First-principles data

[PET-OMat-S+D3(BJ) (machine-learned potential)] InGaAl₂P₂SbAs (#8): atomic volume = 24.1 A^3/atom
[r²SCAN] BaCuO₆I (#149): lattice constant a = 5.182 Å, unit-cell edge length c = 5.754 Å, D_calc = 5.258 g/cm3, ⟨dNN⟩ = 1.984 Å
[MEAM (force field)] MoPt (Pmma): atomic volume = 14.8 A^3/atom
[MACE-MPA-0 (machine-learned potential)] Zn₂VSe₄ (#82): arithmetic mean of the Voigt and Reuss shear moduli = 15.79 GPa, VRH Young's modulus = 40.21 GPa, elastic modulus C11 = 42.80 GPa, elastic modulus C12 = 21.43 GPa, elastic modulus C13 = 22.19 GPa, elastic modulus C33 = 49.48 GPa
[SevenNet-0 (machine-learned potential)] In₃Al₂P₄As (#160): atomic volume = 24.7 A^3/atom
[r²SCAN] LiAs₃O₈ (#12): electron effective mass = 0.53 m_0
[PET-OMat-S (machine-learned potential)] Cu₂Co₂PtAl₅ (#12): arithmetic mean of the Voigt and Reuss shear moduli = 64.03 GPa, VRH Young's modulus = 167.9 GPa, ν (Hill average) = 0.311, polycrystalline longitudinal elastic wave velocity vl = 5.615 km/s, transverse elastic wave velocity in the polycrystal = 2.941 km/s, Debye characteristic temperature from elastic data = 417.6 K
[GGA-PBEsol] CoCu₂Ti₄ (#166), lattice fixed to that of CoCu₂Al₄: ⟨dNN⟩ = 2.538 Å, average distance from the Ti site to its 12 nearest neighbors = 2.671 Å
[TASK] Y₂HfN₂S₂ (#139): calculated minimum direct band gap = 1.480 eV
[HSE06+D3] C₇H₈N₄S (#4), at 1 GPa: calculated minimum direct band gap = 3.830 eV
[SevenNet-l3i5 (machine-learned potential)] MnFe₂PdCo₂ (#99): atomic volume = 12.2 A^3/atom
[DD-PBE0] AsN2F5 (Immm): calculated Eg = 10.71 eV
[HSE] Ir2CoNiAl4 (P4mm): DOS near EF (about ±0.2 eV) = 0.161 states/eV per atom, spin polarization near the Fermi level = -4.61 %, maximum spin magnetic moment on a single atom = 1.342 μB
[r²SCAN] MgCdHg2S4 (R3m): calculated Eg = 0.66 eV
[TASK] BaHfSe₃ (#38): onset of the high-absorption region (α ≥ 10/μm) = 2.159 eV, reflectance (589 nm) = 28.27 %, refractive index at 589 nm = 3.214, k (589 nm) = 0.407, refractive index at 193 nm = 1.906, k (193 nm) = 1.133
[r²SCAN] Ba₂Pd₆GeAs (#166): lattice constant a = 6.709 Å, unit-cell edge length c = 16.75 Å, D_calc = 8.092 g/cm3, ⟨dNN⟩ = 2.618 Å